First-principles data

[HSE06] O interstitial near the SiO2/Si3N4 interface, 1.4 Å from interface 2 in a-Si3N4, bonded to 2 Si for q = +2 and to 2 Si for q = -2 (remark: one site in one model; the glass itself may hold the carrier; includes a wider rearrangement of the stack; the defect moves or rebonds away from this site; not converged with the cell's size; its depth differs with its charge; this method missed its lab check): +2/+1 trap level above the valence band edge of amorphous Si3N4 = 0.17 eV, EC − Et (+2/+1, a-Si3N4) = 4.28 eV, +2/+1 trap level above the valence band edge of amorphous SiO2 = 2.50 eV, EC − Et (+2/+1, a-SiO2) = 4.97 eV